DFT results

delafossite CuScO2 (R-3m) by DD-r2SCANH with spin-orbit coupling -> lowest direct band-to-band transition energy minus band gap in DD-r2SCANH 0.04 eV
HgI4 (C2/c), no spin by r2SCAN+rVV10 -> ρ 5.60 g/cm3, cohesive energy per atom 1.44 eV/atom, DOS at the Fermi level 0.177 per eV per atom